First-principles data

MACE-MPA-0 (machine-learned potential) gives Au₂ZnIn₃ (Pn-3m) an atomic volume of 24 Å³/atom.
r2SCAN predicts that Co5GaAs (P4/mmm) has a ρ_calc of 8.579 g/cm3, a mean nearest-neighbor separation of 2.388 angstrom, a lattice constant a of 3.891 angstrom and a mean distance between the Co site and its first-shell neighbors of 2.540 angstrom.
LDA gives PdInSn₄ (P4/mmm) (remark: without LO-TO splitting) an ω_max(Γ) of 151 cm-1.
PBEsol gives Zr₂TiNbSi₄ (Pm) a formation energy of -0.9 eV per atom.
SevenNet-l3i5 (machine-learned potential) predicts that CuSnSb (P3m1) (remark: doubtful: it relaxed to a cell whose proportions differ from the given one's by over 8%) has an elastic tensor component C11 of 45.97 GPa, an elastic tensor component C12 of 31.98 GPa, an elastic tensor component C13 of 22.79 GPa, an elastic tensor component C33 of 48.73 GPa and an elastic tensor component C44 of -4.04 GPa.
r2SCAN predicts that Rb₂ZnH₄ (I4/mmm) has a formation energy of -0.2 eV per atom.
PET-OMAD-S (machine-learned potential) predicts that SrBi2SnO6 (R3) (-2.4% biaxial strain in the (10-10) plane) has an energy relative to the unstrained structure of 7.423 meV atom⁻¹ and an average in-plane stress (tensile positive) of -1.083 GPa.
EAM (force field) predicts that WAl₅ (R32) (biaxial ε_∥ = -1%, (10-10) plane) has an energy relative to the unstrained structure of 1.373 meV atom⁻¹ and an average in-plane stress (tensile positive) of -1.278 GPa.
MVS gives PdCd (Pm-3m) (at the lattice parameters of PdIn) a D(E) averaged from about 0.2 eV below to about 0.2 eV above E_F of 0.392 states/eV per atom.
r2SCAN gives Ni6Se (R-3m) a D(E) averaged from about 0.2 eV below to about 0.2 eV above E_F of 1.054 states/eV per atom.
r2SCAN gives CaGeAs₂ (I-42d) (under 0.5 GPa) a calculated bandgap of 0.7 eV.
MS0 gives Pb₃CdS₄ (Pmm2) a m_h* (harmonic average over directions) of 0.137 m_0.
r2SCAN+D3(BJ)+SOC predicts that NbAu4 (I4/mmm) has an atomic volume of 17 Å³/atom.
PBEsol predicts that VCu₈ (I4/mmm) (remark: not the ground state) has a bulk modulus K of 161 GPa.
OFR2 predicts that A15 Ta3Au (Pm-3n) (-2% biaxial strain in the (111) plane) has a D(E) averaged from about 0.2 eV below to about 0.2 eV above E_F of 1.367 states/eV per atom.
HSE06 predicts that Ca2MgPt4Ge3 (P-4m2) has a D(E) averaged from about 0.2 eV below to about 0.2 eV above E_F of 0.424 states/eV per atom.